Simulation summary

Task: estimate the r2SCAN+rVV10 result for an O vacancy near the interface of amorphous SiO2 on monolayer MoS2 (2.5 Å into the amorphous SiO2 from interface 1, total charge 0, reaction: among the atoms of Si-Si + a free H atom, a step that breaks S-H and Si-Si and forms Si-O and Si-H) (remark: one path at one site in one model; a more direct path may be much lower; may include a change elsewhere in the stack; more than one step, with one saddle converged; not checked against measurements).
Answer: energy of the transition state relative to the neutral site alone and a free H atom -0.32 eV

Q: What does optB88-vdW//rev-vdW-DF2 give for RhCl(CO)* → RhCl* + CO* on Rh(111) precovered with 3.0 Cl atoms/nm² (A = 1.01 nm²) (remark: this method puts whole depositions too far uphill)?
A: The reaction energy with each species adsorbed separately is 0.55 eV.

Task: estimate the HSE06 ΔSCF on r2SCAN geometries result for an O atom (neighbours Ga at 1.82 Å (which has 4 O), Zn at 1.99 Å (4 O), In at 2.06 Å (5 O)) in amorphous In-Ga-Zn oxide (In:Ga:Zn = 2:1:2) (defect-free, quenched sample 1) (remark: not checked against measurements; a learned potential made the glass).
Answer: O 1s BE shift vs. mean O BE of the defect-free film -0.10 eV

Q: What does binary-encounter-Bethe (BEB) theory on Hartree-Fock orbitals with an ωB97M-V threshold give for gaseous VMe2 (name: dimethylvanadium) (remark: not checked against measurements; Hartree-Fock's electronic state may differ from DFT's)?
A: The electron collisional ionisation rate coefficient in a Maxwellian plasma with kT_e = 2 eV is 5.5e-16 m³/s, the electron collisional ionisation rate coefficient in a Maxwellian plasma with kT_e = 3 eV is 3.4e-15 m³/s, the electron collisional ionisation rate coefficient in a Maxwellian plasma with kT_e = 5 eV is 1.8e-14 m³/s and the electron collisional ionisation rate coefficient in a Maxwellian plasma with kT_e = 10 eV is 8.3e-14 m³/s.

Task: estimate the HSE06 ΔSCF on HSE06+D3(BJ) geometries result for the mean line of the regular Se atoms inside the monolayer WSe2 in a stack of amorphous HfO2 on monolayer WSe2 (remark: one small model of the interface).
Answer: difference of the Se 3d binding energy from that of gaseous H2Se (the solid's counted from the valence band maximum of monolayer WSe2, and the gas's from the vacuum level) -8.44 eV

Q: What does r2SCAN+rVV10//rev-vdW-DF2 give for the reaction Ru(acac)* + H* → Ru* + Hacac* on Ru/Si-terminated CsCl-type RuSi(110) (Hacac: acetylacetone (enol), acac: acetylacetonate) (remark: this method puts whole depositions too far uphill)?
A: The reaction energy with each species adsorbed separately is 0.83 eV.

Task: estimate the HSE06 ΔSCF on r2SCAN+rVV10 geometries result for a C atom (bonded to H, O and 2 C) of intact adsorbed iPrOH on amorphous Al2O3 with a surface OH density of 7.2 nm⁻² (surface concentration Γ = 0.90 nm⁻²) (remark: one small patch, and a learned potential made the glass; the surface is metastable, as it has a lower form).
Answer: binding energy E_b of the carbon 1s level with respect to the vacuum level of the surface without adsorbates (calibrated to one measured line) 292.65 eV

Q: What does HSE06 on r2SCAN geometries give for an O atom (bonded to 3 In; 3.54 Å from the defect) at an O vacancy holding one H (charge +1; as H on metal; the missing O was bonded to 4 In; nearest metals In at 1.9 Å, In at 2.3 Å, In at 2.3 Å, In at 2.4 Å and In at 3.8 Å) in amorphous multicomponent oxide with In, Ga and Zn cations in a mole ratio of 5:1:6 (remark: such values missed their lab check; a learned potential made the glass)?
A: The NQCC C_Q for ¹⁷O is 3.34 MHz.

Task: estimate the rev-vdW-DF2 result for the reaction cyclo[CH(SiH)CHCHCHCH]* → (Cp)* + SiH* on Si-terminated NiSi2(111) (remark: this method missed its lab check).
Answer: energy barrier for the surface reaction from the adsorbed initial state 0.47 eV

Q: What does RPBE//rev-vdW-DF2 give for RuO4 on O-precovered Ru(0001) (5.9 O/nm²) (A = 1.02 nm²) (remark: the same calculation in rev-vdW-DF2 missed its lab check on clean surfaces; a bond is so stretched that an adsorbate may be little more than its pieces; an adsorbed state may be short-lived; a ligand has nearly left the adsorbed molecule)?
A: The E_ads (negative if bound) is -1.48 eV.

Q: What does r2SCAN+rVV10 give for 4H-SiC(0001), with one H on each top Si atom, after adsorbing 24.4 O per nm² (0.98 nm² cell) (remark: a rebuilt layer, which a real surface needn't reach; from a provisional projection; on the hexagonally stacked one of this polytype's two terraces)?
A: The avg. O-Si ICOHP (added O bonded to 2 Si, ≥1 of them over 0.6 Å above it) is -8.92 eV and the bond order (ICOBI) averaged over the bonds from added O to its Si neighbours (2 bonded, one or more over 0.6 Å higher than the O) is 0.76.

Task: estimate the r2SCAN+rVV10 result for perovskite SrTiO3:Zr (5 Zr_Ti per 8 f.u.) (single SQS, zero stress, space group P1) (remark: not checked against measurements).
Answer: VBM O fraction 0.97, CBM Ti fraction 0.82, CBM O fraction 0.08 and CBM Zr fraction 0.08